DFT results

6H-SiC, Se incorporated on the Si sublattice (SeSi) (site 3 of 3), site fraction 1/24 by r2SCAN => substitution energy 6.43 eV
AgCuSn [#216], (110) facet, 4.3 Å thin film by HSE06 => density of states within about 0.2 eV of the Fermi level 0.528 states/eV per atom
ordered Mg<sub>0.5</sub>Zn<sub>0.5</sub>S<sub>0.75</sub>Se<sub>0.25</sub> [#160] by MN12-SX => computed widest gap near the Fermi level 2.997 eV, computed gap between filled and empty levels 2.997 eV
BaCaSn [#62], (001) facet, 9.6 Å thin film by HSE03 => computed band gap 0.51 eV
ordered InP<sub>0.75</sub>As<sub>0.125</sub>Sb<sub>0.125</sub> [#6], neutral Sb-on-In antisite (SbIn) (site 3 of 8), pure-element reservoirs, 32-atom supercell by PBEsol => formation energy 1.57 eV
ScGeO [P4/nmm], (100) surface, 7.4 Å film by HSE06 => computed band gap 0.00 eV
Mg<sub>4</sub>Au<sub>3</sub>As [#166], (10-10) facet, 5.3 Å thin film by HSE06 (remark: doubtful: it includes the strain energy of another functional's geometry) => surface energy 0.68 J/m2
YCo<sub>2</sub>Ge<sub>2</sub> [#139], (100) facet, 5.8 Å thin film by r2SCAN+rVV10 (remark: doubtful) => density of states within about 0.2 eV of the Fermi level 0.808 states/eV per atom
Sc4Au2AgGa [R-3m] by TM => density of states within about 0.4 eV of the Fermi level 0.845 states/eV per atom
Ru<sub>2</sub>CoNi<sub>2</sub>Al<sub>5</sub> [#99], (110) facet, 6.2 Å thin film by r2SCAN => density of states within about 0.2 eV of the Fermi level 0.491 states/eV per atom
CaNi<sub>4</sub>Ge<sub>6</sub> [#121] by PBEsol => bulk modulus 115 GPa
CaCu<sub>2</sub>As<sub>2</sub> [#164], (11-20) facet, 6.0 Å thin film by LDA => density of states within about 0.2 eV of the Fermi level 0.791 states/eV per atom
SrPt<sub>2</sub>ZnIn [#119], Cu incorporated on the Zn sublattice (CuZn), site fraction 1/5 by r2SCAN => substitution energy 0.65 eV
Ni3Au2CuSn6 [P-3m1] by HSE06 => density of states within about 0.4 eV of the Fermi level 0.322 states/eV per atom
ordered AlSiTe<sub>0.75</sub>Se<sub>0.25</sub> [#6] by rev-vdW-DF2 => volume 26.4 Å³/atom
Ca3CrN3 [Cmcm], neutral N vacancy (site 2 of 2), 28-atom cell by r2SCAN+rVV10 (remark: doubtful: differences from other cells or methods may come from unequal k-meshes, smearings or other settings) => largest spin moment on one atom 1.886 μB
RbLiCdS<sub>2</sub> [#22] by SOGGA11 => computed band gap 2.70 eV
HfGe<sub>2</sub>BiO<sub>8</sub> [#119], (100) facet, 10.2 Å thin film by HSE06 => density of states within about 0.2 eV of the Fermi level 0.161 states/eV per atom
TlSe-type KInS2 [I4/mcm], (101) surface, 12.6 Å film by PBEsol+D3 => ionization energy 4.56 eV
Nb<sub>2</sub>TiMoC<sub>4</sub> [#119], neutral Nb-on-Ti antisite (NbTi), 32-atom supercell by v2-sregTM => density of states within about 0.4 eV of the Fermi level 0.402 states/eV per atom
Mg<sub>2</sub>Au<sub>2</sub>Ag [#127] by PBEsol => density of states within about 0.2 eV of the Fermi level 0.321 states/eV per atom
In2Ga3AlP4Sb2 [Cm] by PET-MAD-S 1.6 (machine-learned potential) => bulk modulus 62 GPa
K<sub>2</sub>PdF<sub>4</sub> [#123], neutral F monovacancy (VF), 28-atom supercell by DD-PBE0 => computed gap between filled and empty levels 6.017 eV, net spin moment of the cell 1 μB, largest spin moment on one atom 0.693 μB
D019 Ni<sub>3</sub>In, Pt incorporated on the In sublattice (PtIn), site fraction 1/6 by BEEF-vdW (remark: doubtful) => net spin moment of the cell 3.237 μB
Y<sub>5</sub>SiSe<sub>5</sub> [#12] by SevenNet-l3i5 (machine-learned potential) => formation energy -1.73 eV/atom
Pb<sub>2</sub>HgF<sub>6</sub> [#71], (110) facet, 10.0 Å thin film by HISS+SOC => computed smallest direct gap 5.039 eV
alpha-BiFeO<sub>3</sub>, Sb incorporated on the Fe sublattice (SbFe), site fraction 1/8 by r2SCAN => net spin moment of the cell 3 μB, largest spin moment on one atom 3.888 μB
ordered ZnSe<sub>0.2</sub>Te<sub>0.8</sub> [#119], (100) facet, 8.5 Å thin film by r2SCAN => electron affinity 3.39 eV
YbBr2 [Pbcn] by LAK (remark: doubtful: it includes the strain energy of another functional's geometry) => formation energy -2.54 eV/atom
monoclinic InGaAl4Sb2As4 [Cm, No. 8] by GAM => energy of mixing from InGaAl4Sb6 and InGaAl4As6 in the Cm structure 17.64 meV/atom
In<sub>4</sub>GeS<sub>3</sub> [#59], (100) facet, 5.5 Å thin film by PBEsol => surface energy 0.30 J/m2
Pd<sub>7</sub>Ag [#225], neutral Ag-on-Pd antisite (AgPd) (next to 2 Ag and 10 Pd), 32-atom supercell by PBEsol => density of states within about 0.4 eV of the Fermi level 1.324 states/eV per atom